compound  symmetry  method  electron effective mass [m_e]
monoclinic Na2Pb3PaSe6  C2/m  r2SCAN+rVV10  2.50
Ac3Nb2N5S2  I4/mmm  r²SCAN  0.17
monoclinic CsAcSnS4  P21/m  r2SCAN+rVV10  0.83
CuCrTiS4  P2  r²SCAN  2.10
rhombohedral CsLi2P  R-3m  r2SCAN+rVV10  0.32
Fr2KYCl6  Fm-3m  r2SCAN+rVV10  1.20
tetragonal FrAuBr3  I4/mmm  r2SCAN+rVV10  0.21
trigonal HfZr2Se6  P-3m1  r2SCAN+rVV10  0.60